Computed values

transition-state theory on r²SCAN+rVV10 run on amorphous SiO2 with 4.1 OH per nm², Mo(CO)6 adsorbed on a full inhibitor layer of (dimethylamino)trimethylsilane (bound by SiMe3(NMe2) + H* → SiC3H9* + C2H7N; 2.8 per nm²), 1.45 nm² cell, gas at 10 Pa (remark: not checked against measurements; one patch of a glass that a learned potential made; the slab has a lower form; with estimated vibrations) finished: log10 of the equilibrium site occupancy (fraction of sites) by the intact molecule at 250 °C, neglecting reactions = -8.1
transition-state theory on rev-vdW-DF2//r²SCAN+rVV10 run on amorphous Si3N4 with 4.3 NH2 and 4.3 NH per nm², (cyclopentadienyl)tris(dimethylamido)hafnium adsorbed on a full inhibitor layer of benzotriazole (bound by benzotriazole + NH2* → C6H4N3* + NH3; 3.4 per nm²), less one molecule per cell,, 1.16 nm² cell, gas at 10 Pa (remark: not checked against measurements; one patch of a glass that a learned potential made; the slab has a lower form; with estimated vibrations) finished: log10 of the equilibrium site occupancy (fraction of sites) by the intact molecule at 250 °C, neglecting reactions = -8.3
transition-state theory on r²SCAN+rVV10 run on bare TiN(100), W(CO)6 adsorbed, 1.16 nm² cell, gas at 10 Pa (remark: not checked against measurements) finished: log10 of the equilibrium site occupancy (fraction of sites) by the intact molecule at 250 °C, neglecting reactions = -0.1
transition-state theory on r²SCAN+rVV10 run on clean Mo(110) surface, MoCl5 adsorbed on a full inhibitor layer of 1,2,4-triazole (bound by triazole → C2H3N3*; 2.6 per nm²), surface cell area 1.54 nm², p = 10 Pa (remark: not checked against measurements; with estimated vibrations) finished: log10 of the equilibrium site occupancy (fraction of sites) by the intact molecule at 400 °C, neglecting reactions = 0.0